Formula, Space group, Case, Theory, Remark, Result
CS₂, #64, under 2 GPa, mBJ, -, onset energy of strong light absorption (abs. coeff. 10/μm) 3.530 eV; reflectance at 589 nm 16.63 %; refractive index at a wavelength of 589 nm 2.377; k (589 nm) 0.000; refractive index at a wavelength of 193 nm 0.981; k (193 nm) 0.070
Ba₂UCrO₆, #225, -, PBEsol, -, heat of formation -2.97 eV atom⁻¹
La2Te2S, R-3m, -1.5% biaxial strain in the (0001) plane, r²SCAN+D3(BJ), -, hole conductivity effective mass (directional harmonic mean) 0.631 mₑ; energy relative to the unstrained structure 3.378 meV/atom; ⟨σ∥⟩ (tension positive) -1.017 GPa
MgIrZn₂O₆, #146, under 5 GPa, PBEsol, -, volume per atom 10.2 Å3/atom
Cu6Se, R-3m, -, SevenNet-0 (machine-learned potential), doubtful: it relaxed to a cell whose proportions differ from the given one's by over 8%; without LO-TO splitting, highest-frequency Γ mode without LO–TO splitting 217 1/cm
Pd₂Pt₂Ni₃, #65, -, PBEsol, -, electronic density of states near the Fermi level (within about 0.2 eV) 1.576 states/eV per atom; spin polarization ratio near the Fermi energy -46.96 %; max. atomic spin moment ms 0.743 Bohr magnetons
CH₃Cl, #14, under 4 GPa, TASK, -, me* 1.24 mₑ
CH₄N₂Se, #113, -, r²SCAN+D3(BJ), -, volume per atom 13.7 Å3/atom